{"formula": "LaPtPdIn", "sg": "P-6m2", "case": "(11-20) surface, 6.9 Å film", "xc": "optB88-vdW", "density of states within about 0.2 eV of the Fermi level [states/eV per atom]": 0.579}